Simulation summary

formula & space group & method & remark & result \\
\hline
Pb$_4$MgTeSe$_4$ & I4/m & TM & - & m$_h$* (harmonic average over directions) 0.303 mₑ \\
Li$_2$BaCaSb$_2$ & P-3m1 & r²SCAN+SOC & - & m$_h$* (harmonic average over directions) 0.185 mₑ \\
AlWN3 & P21/m & PBEsol & doubtful & m$_h$* (harmonic average over directions) 1.107 mₑ \\
ZnSiO$_3$ & C2/m & r²SCAN & doubtful & m$_h$* (harmonic average over directions) 1.255 mₑ \\
ScYAl2N4 & P2/m & mBJ & - & m$_h$* (harmonic average over directions) 0.543 mₑ \\
CuCdAlS$_3$ & Cm & LDA & - & m$_h$* (harmonic average over directions) 0.896 mₑ \\
In$_2$CdF$_4$ & I4/mmm & rVV10 & - & m$_h$* (harmonic average over directions) 0.758 mₑ; G$_H$ 18.54 GPa; E$_{VRH}$ 47.22 GPa; elastic tensor component C$_{11}$ 68.71 GPa; elastic tensor component C$_{12}$ 44.13 GPa \\
ordered Mg$_{0.75}$Hg$_{0.25}$S & P-43m & r²SCAN & - & m$_h$* (harmonic average over directions) 0.586 mₑ \\
MgZnCd$_2$Te$_4$ & Pm & LDA+U & - & m$_h$* (harmonic average over directions) 0.253 mₑ; G$_H$ 15.73 GPa; E$_{VRH}$ 42.31 GPa; maximum phonon frequency at Γ (simulation cell) 264.1 cm⁻¹; ΔE$_{mix}$ vs. Pmc21 MgCdTe$_2$ and Pmc21 ZnCdTe$_2$ 5.407 meV atom⁻¹; Voigt-Reuss-Hill Poisson ratio ν$_{VRH}$ 0.345 \\
MgCuInTe$_2$S & Cm & HISS & - & m$_h$* (harmonic average over directions) 0.542 mₑ; ΔE$_{mix}$ vs. Cm MgCuInTe$_3$ and Cm MgCuInS$_3$ 46.48 meV atom⁻¹ \\
Li$_2$Hg$_2$TeSe & C2/m & optPBE-vdW & doubtful: the gap is so narrow that the bands may be inverted & m$_h$* (harmonic average over directions) 0.192 mₑ \\
AgGaSnO$_4$ & I-4 & PBEsol & doubtful & m$_h$* (harmonic average over directions) 2.912 mₑ \\